[DFT-HSE06] wolframite-type NiMoO4 (P2/c): cell volume per atom = 10.6 Å^3/atom